Simulation summary

Q: What does HSE06 on r²SCAN geometries give for an O atom (bonded to 2 In and 2 Zn; 3.39 Å from the defect) at interstitial H (charge -1; as a hydroxyl; nearest metals Zn at 2.5 Å, In at 2.7 Å, In at 2.9 Å, Zn at 3.0 Å and In at 3.4 Å) in reduced-density amorphous InGaZnO4 (ρ = 5.24 g cm⁻³) (remark: such values missed their lab check; a learned potential made the glass; the structure isn't a minimum in HSE06; it may ionize in a larger cell; metals trap two of the electrons, and in HSE06 such forms are almost never as stable as charge +1; the sign means little, as η is near 1)?
A: The quadrupole coupling C_Q of ¹⁷O is -3.04 MHz.

Task: estimate the LAK on r²SCAN geometries result for an O atom (bonded to 1 In and 2 Ga; 2.61 Å from the defect) at interstitial H (charge -1; as H on metal; nearest metals Ga at 1.5 Å, In at 2.3 Å, Zn at 2.5 Å, Zn at 2.5 Å and Zn at 3.1 Å) in amorphous InGaZnO_x (In/Ga/Zn molar ratio 1/1/4) (remark: such values missed their lab check; a learned potential made the glass; usually not the lowest form at this charge; includes a lasting rearrangement of the glass).
Answer: quadrupole coupling C_Q of ¹⁷O 4.71 MHz

Task: estimate the r²SCAN result for an O atom (bonded to 2 In and 1 Zn; 3.19 Å from the defect) at interstitial H (charge -1; as a hydroxyl; nearest metals Zn at 2.5 Å, In at 2.6 Å, In at 2.7 Å, Zn at 2.8 Å and In at 2.8 Å) in amorphous In-Zn mixed oxide with a molar In-to-Zn ratio of 1:1 (remark: such values missed their lab check; a learned potential made the glass; it may ionize in a larger cell; metals trap two of the electrons, and in HSE06 such forms are almost never as stable as charge +1; includes a lasting rearrangement of the glass).
Answer: quadrupole coupling C_Q of ¹⁷O 3.69 MHz and field-gradient asymmetry η 0.55

Q: What does r²SCAN give for an O atom (bonded to 1 In and 3 Zn; 3.25 Å from the defect) at an O vacancy holding two H (charge +2; as one H on metal and a hydroxyl; the missing O was bonded to 2 In and 2 Zn; nearest metals Zn at 2.0 Å, In at 2.1 Å, In at 2.6 Å, Zn at 3.0 Å and Zn at 3.0 Å) in amorphous In-Zn mixed oxide with a molar In-to-Zn ratio of 1:2 (remark: such values missed their lab check; a learned potential made the glass; the sign means little, as η is near 1)?
A: The quadrupole coupling C_Q of ¹⁷O is 2.19 MHz and the field-gradient asymmetry η is 0.99.

Q: What does HSE06 on r²SCAN geometries give for an O atom (bonded to 4 Zn; 2.62 Å from the defect) at an O vacancy (charge +2; the missing O was bonded to 4 Zn; nearest metals Zn at 1.9 Å, Zn at 2.0 Å, Zn at 2.1 Å, Zn at 2.5 Å and Zn at 2.9 Å) in amorphous In-Zn mixed oxide with a molar In-to-Zn ratio of 1:5 (remark: such values missed their lab check; a learned potential made the glass)?
A: The quadrupole coupling C_Q of ¹⁷O is -1.97 MHz.

Q: What does HSE06 on r²SCAN geometries give for an O atom (bonded to 1 In and 3 Zn; 3.39 Å from the defect) at interstitial H (charge +1; as a hydroxyl; nearest metals In at 2.5 Å, Zn at 2.5 Å, Zn at 2.5 Å, Ga at 2.7 Å and Ga at 3.0 Å) in amorphous InGaZnO_x (In/Ga/Zn molar ratio 3/1/2) (remark: such values missed their lab check; a learned potential made the glass)?
A: The quadrupole coupling C_Q of ¹⁷O is 2.70 MHz.

Q: What does HSE06 on r²SCAN geometries give for an O atom (bonded to 1 In, 1 Ga and 1 Zn at 1.84 to 2.12 Å) (the lower in coupling of 2 such) in amorphous InGaZnO_x (In/Ga/Zn molar ratio 2/1/1) (quenched structure 5, no defects) (remark: such values missed their lab check; a learned potential made the glass)?
A: The quadrupole coupling C_Q of ¹⁷O is 5.08 MHz.

Q: What does LAK on r²SCAN geometries give for an O atom (bonded to 1 In, 1 Ga and 1 Zn; 2.93 Å from the defect) at interstitial H (charge -1; as H on metal; nearest metals Zn at 1.8 Å, In at 1.9 Å, Zn at 2.9 Å, Ga at 3.0 Å and Zn at 3.2 Å) in amorphous In-Ga-Zn oxide (In:Ga:Zn = 1:1:2) (remark: such values missed their lab check; a learned potential made the glass; usually not the lowest form at this charge)?
A: The quadrupole coupling C_Q of ¹⁷O is 4.87 MHz.

Q: What does LAK on r²SCAN geometries give for an O atom (bonded to 3 In and 1 Ga; 3.43 Å from the defect) at interstitial H (charge +1; as a hydroxyl; nearest metals Ga at 2.5 Å, Ga at 2.6 Å, Ga at 2.6 Å, In at 2.8 Å and In at 2.9 Å) in amorphous In-Ga mixed oxide with a molar In-to-Ga ratio of 2:1 (remark: such values missed their lab check; a learned potential made the glass)?
A: The quadrupole coupling C_Q of ¹⁷O is 1.31 MHz.

Task: estimate the LAK on r²SCAN geometries result for an O atom (bonded to 4 Zn; 2.58 Å from the defect) at interstitial H (charge +1; as a hydroxyl; nearest metals Zn at 2.3 Å, Zn at 2.4 Å, Zn at 2.5 Å, Zn at 2.6 Å and Zn at 2.7 Å) in amorphous In-Zn mixed oxide with a molar In-to-Zn ratio of 1:3 (remark: such values missed their lab check; a learned potential made the glass).
Answer: quadrupole coupling C_Q of ¹⁷O 2.51 MHz

Q: What does LAK on r²SCAN geometries give for an O atom (bonded to 4 In; 2.91 Å from the defect) at interstitial H (charge -1; as a hydroxyl; nearest metals Zn at 2.3 Å, In at 2.6 Å, In at 2.8 Å, Zn at 2.9 Å and In at 2.9 Å) in amorphous InGaZnO_x (In/Ga/Zn molar ratio 5/1/6) (remark: such values missed their lab check; a learned potential made the glass; it may ionize in a larger cell; metals trap two of the electrons, and in HSE06 such forms are almost never as stable as charge +1)?
A: The quadrupole coupling C_Q of ¹⁷O is -3.30 MHz.

Task: estimate the HSE06 on r²SCAN geometries result for an O atom (bonded to 1 Ga and 3 Zn; 3.54 Å from the defect) at an O vacancy (charge +2; the missing O was bonded to 1 Ga and 3 Zn; nearest metals Ga at 2.1 Å, Zn at 2.4 Å, Zn at 2.4 Å, Zn at 2.6 Å and Zn at 2.9 Å) in amorphous InGaZnO_x (In/Ga/Zn molar ratio 1/3/6) (remark: such values missed their lab check; a learned potential made the glass; includes a lasting rearrangement of the glass).
Answer: quadrupole coupling C_Q of ¹⁷O 3.47 MHz

Task: estimate the HSE06 on r²SCAN geometries result for an O atom (bonded to 2 In and 1 Ga at 1.82 to 2.12 Å) (the higher in coupling of 2 such) in amorphous InGaZnO_x (In/Ga/Zn molar ratio 3/2/1) (quenched structure 1, no defects) (remark: such values missed their lab check; a learned potential made the glass).
Answer: quadrupole coupling C_Q of ¹⁷O 5.71 MHz

Q: What does r²SCAN with semicore states give for an O atom (bonded to 2 In and 1 Ga at 1.88 to 2.22 Å) in amorphous InGaZnO_x (In/Ga/Zn molar ratio 4/2/3) (quenched structure 5, no defects) (remark: such values missed their lab check; a learned potential made the glass)?
A: The quadrupole coupling C_Q of ¹⁷O is 5.20 MHz.